Simulation summary

| Formula | Space group | Case | Method | Remark | Magnetic moment per atom [Bohr magnetons per atom] |
|---|---|---|---|---|---|
| Li2NiO2 | P-3m1 | - | PBEsol+U | - | 0.40 |
| Ba4Cu4Co2O4SeS3 | Amm2 | - | GGA-PBEsol | - | 0.21 |
| (1 0 0) monoclinic RuCo$_{2}$Ni$_{3}$Al$_{6}$ surface | P2/m, no. 10 | 18.1 Å thick | BLYP | - | 0.03 |
| AmP | Fm-3m | (001) surface, 8.4 Å film | PBEsol+SOC | - | 2.82 |
| hexagonal Hf$_{2}$CrB$_{6}$ | P6/mmm, no. 191 | - | HSE06 hybrid DFT | - | 0.28 |
| Co3Zn | P4/mmm | (110) surface, 7.1 Å film | DFT-LDA | - | 1.11 |
| hexagonal CrMoPt$_{6}$ | P$\bar{6}$m2, no. 187 | - | TM | - | 0.37 |
| InMnLa₃S₇ | P6₃ | - | HSE06 hybrid DFT | not the ground state | 0.42 |
| CuAl2-type iron digermanide | - | - | r2SCAN meta-GGA | - | 0.56 |
| (1 0 0) tetragonal WCo$_{2}$Ni surface | I$\bar{4}$m2, no. 119 | 7.1 Å thick | r2SCAN meta-GGA | - | 0.64 |
| (0001) hexagonal MgNi$_{3}$ surface | P6$_{3}$/mmc, no. 194 | 8.2 Å thick | GGA-PBEsol | - | 0.35 |
| cubic BaSrCaRuO$_{6}$ | F$\bar{4}$3m, no. 216 | - | WC | not the ground state | 0.19 |
| (11$\bar{2}$0) rhombohedral CoOsF$_{6}$ surface | R$\bar{3}$, no. 148 | 13.0 Å thick | vdW-DF2 | doubtful | 0.33 |
| Ti3VS8 | Immm | - | DFT-LDA | - | 0.04 |
| Pt$_{2}$Au | - | thin film exposing the (0001) face, approx. thickness: 14 Å, orientation: {111} (parent cubic basis), substitution: Ni for outermost Pt | DFT-LDA | - | 0.00 |
| (11$\bar{2}$0) trigonal KMnVF$_{6}$ surface | P312, no. 149 | 8.2 Å thick | HSE06 hybrid DFT | - | 0.78 |
| WNi2 | P6/mmm | (10-10) surface, 3.5 Å film | DFT-LDA | - | 0.44 |
| rhombohedral Mn$_{2}$AuC | R$\bar{3}$m, no. 166 | - | WC | - | 1.21 |
| tetragonal FeIr$_{4}$Zn | P4/mmm, no. 123 | - | r2SCAN meta-GGA | not the ground state | 0.49 |
| (1 1 0) tetragonal MnFe$_{3}$CoNi surface | P4mm, no. 99 | 6.9 Å thick | GGA-PBEsol | doubtful: the run may have ended in a false, metastable or unconverged electronic or spin state | 1.62 |
| rhombohedral CsGdSe$_{2}$ | R$\bar{3}$m, no. 166 | - | HSE06 hybrid DFT | - | 1.75 |
| (1 0 0) tetragonal Pt$_{2}$Ni surface | I4/mmm, no. 139 | 5.4 Å thick | r2SCAN meta-GGA | - | 0.54 |
| (1 1 0) cubic TiVRhGa surface | F$\bar{4}$3m, no. 216 | 8.6 Å thick | GGA-PBEsol | - | 0.64 |
| Ag2MnCr2S6 | C2/m | (010) surface, 15.4 Å film | HISS | - | 0.82 |
| (1 1 0) orthorhombic Mn$_{5}$Fe$_{2}$Ni$_{3}$ surface | Cmmm, no. 65 | 4.6 Å thick | GGA-PBEsol | doubtful | 1.70 |
| Pt$_{7}$Ni$_{2}$ | - | thin film exposing the (11$\bar{2}$0) face, approx. thickness: 7 Å, orientation: {211} (parent cubic basis), substitution: Au for outermost Pt | GGA-PBEsol | - | 0.28 |
| (1 0 1) tetragonal Ta$_{3}$Mo$_{2}$Fe surface | P4/mmm, no. 123 | 9.0 Å thick | HISS | - | 0.33 |
| (1 0 1) tetragonal EuRu$_{2}$As$_{2}$ surface | I4/mmm, no. 139 | 11.6 Å thick | GGA-PBEsol | - | 1.37 |
| (1 0 0) tetragonal NaFeP surface | P4/nmm, no. 129 | 11.3 Å thick | HSE06 hybrid DFT | - | 0.99 |
| orthorhombic YVO$_{3}$ | Pnma, no. 62 | - | r2SCAN meta-GGA | - | 0.40 |
| (1 0 0) tetragonal PuPd$_{2}$Si$_{2}$ surface | I4/mmm, no. 139 | 8.1 Å thick | DFT-LDA | not the ground state | 1.10 |
| (1 1 0) tetragonal FeBiO$_{4}$ surface | I4$_{1}$md, no. 109 | 7.3 Å thick | r2SCAN meta-GGA | - | 0.50 |